First-principles data

Within r2SCAN, Hf at the Cu Σ11 (113) symmetric tilt GB with [1-10] tilt axis (fcc) (one solute per 0.85 nm² of GB, occupying the Cu site that is most compressed) (remark: this method missed its lab check) is found to have a ΔE_seg (bulk Cu substitutional reference, negative = exothermic segregation) of 0.00 eV.
Within RPBE+D4, Ti at the coincidence interface of Cu(111) with two sheets of graphene (one solute atom per 0.66 nm², matched at 12:13 surface cells, rotated by 16.1°, graphene strained by -1.5% and -1.5%) (remark: not checked against measurements; an idealized interface, with no sites tried inside the graphene; its dispersion energy is unsure; its electronic state is unsure) is found to have an energy change on moving the solute from a substitutional site in bulk Cu to the most stable segregation site of -0.19 eV.
Within PBEsol, Zn at the coincidence-site interface formed by Cu(111) and 3C-SiC(-1-1-1) with C termination (interfacial solute density of one atom per 0.72 nm², 13:9 surface cells in coincidence at 13.9°, SiC side strained by -1.4% and -1.4%) (remark: not checked against measurements; an idealized interface, with no sites tried inside the SiC) is found to have an energy change on moving the solute from a substitutional site in bulk Cu to the most stable segregation site of -0.06 eV.
Within r2SCAN, Ar at the coincidence interface of Cu(111) with bcc Ta(110) (solute coverage 1 atom per 0.78 nm², 14:10 coincidence cell, 10.2° rotation, Ta strained 3.1% and -2.7%) (remark: not checked against measurements; an idealized interface, with no sites tried inside the Ta) is found to have an energy change on moving the solute from a substitutional site in bulk Cu to the most stable segregation site of -0.53 eV.
Within PBEsol, Bi at the coincidence interface of Cu(111) with Al-terminated wurtzite AlN(0001) (one solute atom per 0.72 nm², matched at 13:9 surface cells, rotated by 13.9°, AlN strained by -2.2% and -2.2%) (remark: not checked against measurements; an idealized interface, with no sites tried inside the AlN) is found to have an energy change on moving the solute from a substitutional site in bulk Cu to the most stable segregation site of -0.76 eV.